{"compound": "ordered Ta₀.₅Nb₀.₅W₂", "space_group": "#2", "method": "r2SCAN meta-GGA", "mean distance from Nb to its 8 nearest neighbours [Å]": 2.794}
{"compound": "Nb4VRu3", "space_group": "Cmmm", "method": "r2SCAN meta-GGA", "mean distance from Nb to its 8 nearest neighbours [Å]": 2.731}
{"compound": "TaNb₇Ru", "space_group": "#44", "method": "r2SCAN meta-GGA", "mean distance from Nb to its 8 nearest neighbours [Å]": 2.832}
{"compound": "Ta8NbV5", "space_group": "Pm", "method": "GGA-PBEsol", "mean distance from Nb to its 8 nearest neighbours [Å]": 2.770, "mean distance from V to its 8 nearest neighbours [Å]": 2.724}
{"compound": "TaNbCr₂Mo₈", "space_group": "#12", "method": "GGA-PBEsol", "mean distance from Nb to its 8 nearest neighbours [Å]": 2.690, "mean distance from Ta to its 8 nearest neighbours [Å]": 2.696}
{"compound": "WNb₆", "space_group": "#12", "method": "r2SCAN meta-GGA", "mean distance from Nb to its 8 nearest neighbours [Å]": 2.841}
{"compound": "TaNb₅W₄Mo₄", "space_group": "#38", "method": "r2SCAN meta-GGA", "mean distance from Nb to its 8 nearest neighbours [Å]": 2.807}
{"compound": "Hf₂Zr₂Ta₃NbSn₄", "space_group": "#5", "method": "r2SCAN meta-GGA", "mean distance from Nb to its 8 nearest neighbours [Å]": 2.902, "mean distance from Ta to its 8 nearest neighbours [Å]": 2.900}
{"compound": "Nb2CrMn3Ru6", "space_group": "C2/m", "method": "GGA-PBEsol", "mean distance from Nb to its 8 nearest neighbours [Å]": 2.627, "mean distance from Cr to its 8 nearest neighbours [Å]": 2.601}
{"compound": "Ta₂W₆NbMo", "space_group": "#38", "method": "r2SCAN meta-GGA", "mean distance from Nb to its 8 nearest neighbours [Å]": 2.775}